Simulation summary

Q: What does r²SCAN ΔSCF give for a Zn atom (neighbours O at 1.91, 2.23 and 2.26 Å; H at 1.73 Å; nearest metal Ga at 2.91 Å; 1.73 Å from the defect) at an O vacancy holding two H (charge 0; as two H on metals; the missing O was bonded to 1 In, 1 Ga and 1 Zn; nearest metals Zn at 2.1 Å, Ga at 2.2 Å, In at 2.6 Å, Ga at 2.8 Å and Zn at 3.1 Å) in non-crystalline In–Ga–Zn oxide with [In]:[Ga]:[Zn] = 1:4:1 (remark: not checked against measurements; a learned potential made the glass)?
A: The Zn 2p binding energy relative to the average for zinc in the defect-free film is 0.51 eV.